First-principles data

When the reaction O-H* + Mo(NMe2)4 → O-Mo(NMe2)3* + HNMe2 (Mo(NMe2)4 = tetrakis(dimethylamido)molybdenum) on non-crystalline HfO2 with 6.7 surface OH groups per square nanometer (surface cell area 1.19 nm², p = 10 Pa) is calculated with transition-state theory on optB88-vdW//r²SCAN+rVV10 (remark: r2SCAN+rVV10 missed its lab check on sticking probabilities; a spin crossing wasn't calculated; a structure isn't fully relaxed; its electronic state is in doubt; one patch of a glass that a learned potential made; the path was followed in a higher electronic state), the log10 of the net rate per site in s⁻¹, ignoring competing reactions (150 °C) is 4.2, the log10 of the net rate per site in s⁻¹, ignoring competing reactions (250 °C) is 4.1, the log10 of the net rate per site in s⁻¹, ignoring competing reactions (350 °C) is 3.1 and the log10 of the net rate per site in s⁻¹, ignoring competing reactions (450 °C) is 1.9.